Zr5Al3C (space group P63/mcm, No. 193)
functional: r²SCAN
density of states within about 0.4 eV of the Fermi level: 0.714 states/eV per atom